Computed values

DFT (LDA) predicts that Ga2AsBr [No. 160] (+1% biaxial strain in the (0001) plane) has a lowest ω$_{opt}$(Γ) (< 0 if imaginary) of 36.77 1/cm.
DFT (PBE) gives ordered Mg$_{0.5}$Zn$_{0.5}$O [#156] a lowest ω$_{opt}$(Γ) (< 0 if imaginary) of 129.7 1/cm, an average ε$_∞$ of 3.767 and an isotropically averaged refractive index n(λ → ∞) of 1.941.
DFT (PBEsol) gives InBNSb [#156] (under biaxial strain of +2.4% in the (0001) plane) a lowest ω$_{opt}$(Γ) (< 0 if imaginary) of 59.39 1/cm.
DFT (PBEsol) gives TaNbCN [Pmm2] (+1.2% biaxial strain in the (010) plane) a lowest ω$_{opt}$(Γ) (< 0 if imaginary) of 162.9 1/cm.
SevenNet-0+D3(BJ) (machine-learned potential) predicts that Ga$_8$Te$_3$Se$_3$S$_2$ [#8] has a lowest ω$_{opt}$(Γ) (< 0 if imaginary) of 15.98 1/cm.
SevenNet-0 (machine-learned potential) gives CsRb3Cl2Br2 [I4/mmm] a lowest ω$_{opt}$(Γ) (< 0 if imaginary) of 20.57 1/cm.
DFT (PBE) predicts that lead titanate [#38] has a lowest ω$_{opt}$(Γ) (< 0 if imaginary) of 62.43 1/cm.
PET-OMat-S (machine-learned potential) predicts that MnFePdNi$_5$ [#123] has a lowest ω$_{opt}$(Γ) (< 0 if imaginary) of 135.6 1/cm.
MACE-MPA-0 (machine-learned potential) gives Fe$_3$CoPdNi [#99] a lowest ω$_{opt}$(Γ) (< 0 if imaginary) of 85.29 1/cm.
DFT (PBEsol) predicts that RuNiAl$_2$ [#123] (under biaxial strain of -0.8% in the (001) plane) has a lowest ω$_{opt}$(Γ) (< 0 if imaginary) of 175.8 1/cm.
DFT (LDA) predicts that Hg3S2Se [P3m1] has a lowest ω$_{opt}$(Γ) (< 0 if imaginary) of 12.65 1/cm.
DFT (PBEsol) gives ordered HfGe$_{0.5}$Sn$_{0.5}$ [#160] a lowest ω$_{opt}$(Γ) (< 0 if imaginary) of 95.71 1/cm.